Computed values

With DFT-r2SCAN, we obtain for the (101) surface plane of Ca3W2N6 (calcium tungsten nitride) in I4/mmm (3.8 Å thick layer) an electron affinity of 2.3 eV.

Calculations on the (10-10) surface plane of Mg3N2 (magnesium nitride) in P63/mmc (9.0 Å thick layer) with DFT-r2SCAN yield an electron affinity of 2.8 eV.

With DFT-r2SCAN, we obtain for the (11-20) surface plane of ordered AlP0.2Sb0.8 in R3m (8.5 Å thick layer) an electron affinity of 4.1 eV.

With BEEF-vdW, we obtain for the (010) surface plane of LiPoO2Br in P21/m (4.1 Å thick layer) an electron affinity of 4.1 eV.

With r²SCAN+D3(BJ), we obtain for the (100) surface plane of ordered Mg0.4Zn0.6S in I-4m2 (5.8 Å thick layer) an electron affinity of 3.2 eV.

With r²SCAN+D3(BJ), we obtain for a sheet of Pt2S3Se in Cm (2 layers) (remark: doubtful) an electron affinity of 5.1 eV.

Calculations on the (100) surface plane of K2MnI5 (potassium manganese iodide) in I4mm (8.3 Å thick layer) with vdW-DF yield an electron affinity of 5.3 eV.

Calculations on the (110) surface plane of NaRaIrH6 (sodium radium iridium hydride) in F-43m (11.2 Å thick layer) with HLE17 yield an electron affinity of 1.7 eV.

Calculations on the (010) surface plane of Ba2ThCu2Se5 (barium thorium copper selenide) in C2/m (8.4 Å thick layer) with DFT-PBEsol yield an electron affinity of 3.2 eV.

Calculations on a sheet of CoBr2 in P-3m1 (1 layer) with HSE12 yield an electron affinity of 3.5 eV.

With DFT-PBEsol, we obtain for the (010) surface plane of SrAu2SnS4 (strontium gold tin sulfide) in I222 (11.4 Å thick layer) an electron affinity of 4.2 eV.

With DFT-HSE06, we obtain for the (100) surface of Sr2HfS4 in Pbam (14.6 Å film) an electron affinity of 3.2 eV.

With DFT-r2SCAN, we obtain for N substituting for O in a sheet of Pb2CdO2I2 (1 in 10) an electron affinity of 5.0 eV.

With DFT-PBEsol, we obtain for a sheet of In4AlGa3S6Se2 an electron affinity of 4.2 eV.

Calculations on the (110) surface plane of M-GdTaO4 (14.4 Å thick layer) with DFT-PBEsol yield an electron affinity of 2.3 eV.

With DFT-PBEsol, we obtain for the (010) surface plane of Hg3S2Se in Cc (12.7 Å thick layer) an electron affinity of 5.0 eV.